## Ba2IrPtGe [P4/nmm, no. 129]
r2SCAN+SOC results
mean density of states in a window of roughly ±0.4 eV centred on E_F: 0.388 states/eV per atom

## Zr4N3 [I4/mmm, no. 139], neutral carbon interstitial defect, periodic cell with 35 atoms
GGA-PBEsol results
mean density of states in a window of roughly ±0.4 eV centred on E_F: 0.404 states/eV per atom

## HfZrNi4 [F-43m]
LDA results
mean density of states in a window of roughly ±0.4 eV centred on E_F: 0.936 states/eV per atom

## Y2CrPt3Si4 [P-4m2, no. 115]
GGA-PBEsol results
mean density of states in a window of roughly ±0.4 eV centred on E_F: 0.412 states/eV per atom
spin polarisation near the Fermi level: -2.87 %
maximum local spin moment: 2.057 μB